{"formula": "reaction NiCl2(g) + H2O(g) → Ni(s) + 1/2 O2(g) + 2 HCl(g)", "xc": "ωB97M(2) with measured sublimation enthalpies", "remark": "the same calculation in ωB97M-V missed its lab check", "enthalpy of reaction at 298 K [eV]": 1.42}